transfer of one chlorine atom from SiH<sub>2</sub>Cl<sub>2</sub>* to the surface, leaving SiH<sub>2</sub>Cl*, on NiSi(111) (Ni/Si-terminated, 1.7 preadsorbed CH<sub>2</sub>CHCH<sub>2</sub>/nm²), 1.16 nm² surface supercell
functional: rev-vdW-DF2
remark: this method missed its lab check on clean surfaces' barriers; any barrier to entering the layer is left out; the saddle is mainly another motion than the bond's breaking
energy of the transition state relative to the gas-phase reactant: -0.36 eV

the reaction Rh(EtCp)(chd)* → Rh(cyclo[CH2CHCHCHCHCH])(EtCp)* + H* on Rh(211) precovered with 7.9 NH per nm², 1.78 nm² cell, chd: 1,3-cyclohexadiene
functional: RPBE//rev-vdW-DF2
energy of the transition state relative to the gas-phase reactant: 2.24 eV

dissociation of adsorbed N<sub>2</sub>H<sub>4</sub> into adsorbed NH<sub>2</sub>NH and H on Ru(10-15) with 1.8 preadsorbed Cp ligands per nm², 1.69 nm² surface supercell
functional: rev-vdW-DF2
remark: this method missed its lab check on clean surfaces' barriers; any barrier to entering the layer is left out
energy of the transition state relative to the gas-phase reactant: -1.09 eV

reaction Mo(PhMe)2* → Mo(cyclo[C(CH2)CHCHCHCHCH])(PhMe)* + H* on Mo(110) precovered with 1.1 PhMe per nm², 1.75 nm² surface supercell
functional: RPBE//rev-vdW-DF2
remark: the barrier may be far too high, as the path may not begin at the reactant's lowest pose; any barrier to entering the layer is left out
energy of the transition state relative to the gas-phase reactant: 1.03 eV

dissociation of adsorbed IrF<sub>6</sub> into adsorbed IrF<sub>5</sub> and F on Al-precovered Ir(211) (3.7 Al atoms per nm²), 1.09 nm² surface supercell
functional: rev-vdW-DF2
remark: this method missed its lab check on clean surfaces' barriers; the surface itself rearranges
energy of the transition state relative to the gas-phase reactant: -5.49 eV

the reaction Cu(Me-amd)* → Cu* + Me-amd* on Al-terminated θ-CuAl2(001) precovered with 2.7 CH3CH(CH2)CH3 per nm², 1.46 nm² cell, Me-amd: N,N'-dimethylacetamidinate
functional: rev-vdW-DF2
remark: this method missed its lab check on clean surfaces' barriers; the saddle has no imaginary mode on a rigid slab; the surface itself rearranges; the search may have missed a lower arrangement of the layer
energy of the transition state relative to the gas-phase reactant: -4.34 eV

reaction Pt(CH2CHCH2)2* → Pt(CH2CHCH2)* + CH2CHCH2* on Si-terminated PtSi(011) (axes b < a < c) precovered with 3.8 N(CH3)2 per nm², 1.58 nm² surface supercell
functional: RPBE//rev-vdW-DF2
energy of the transition state relative to the gas-phase reactant: 1.36 eV

Cl transfer to the surface (SiHCl<sub>3</sub>* → SiHCl<sub>2</sub>* + Cl*) on the Si-terminated (112) slab of tetragonal WSi<sub>2</sub> with a preadsorbed F layer of 14.5 atoms nm⁻², 1.24 nm² surface supercell
functional: rev-vdW-DF2
remark: this method missed its lab check on clean surfaces' barriers; the layer has a lower arrangement that the search missed; the surface itself rearranges; counts from the reactant's rearranged layer; the top may be too high, as its layer is in a higher form than the reactant's; may include a further rebuilding of the surface; only an estimate, as no saddle converged
energy of the transition state relative to the gas-phase reactant: 1.91 eV

SiCl<sub>2</sub>F<sub>2</sub>* dissociation to SiCl<sub>2</sub>F* + F* on the Ru/Si termination of CsCl-type RuSi(110), F-precovered at 12.3 nm⁻², 0.97 nm² surface supercell
functional: optB88-vdW//rev-vdW-DF2
remark: the same calculation in rev-vdW-DF2 missed its lab check on clean surfaces' barriers; the layer has a lower arrangement that the search missed; the surface itself rearranges; counts from the reactant's rearranged layer; may include a further rebuilding of the surface; only an estimate, as no saddle converged
energy of the transition state relative to the gas-phase reactant: 1.68 eV
energy of the transition state less that on the clean surface, both relative to the gas: 1.25 eV

iodine transfer to the surface (MoI<sub>4</sub>* → MoI<sub>3</sub>* + I*) on tetragonal MoSi<sub>2</sub>(112) with Si termination and an initial Si adatom density of 16.9 nm⁻², 1.24 nm² surface supercell
functional: RPBE//rev-vdW-DF2
remark: the layer has a lower arrangement that the search missed; the surface itself rearranges; counts from the reactant's rearranged layer
energy of the transition state relative to the gas-phase reactant: -1.11 eV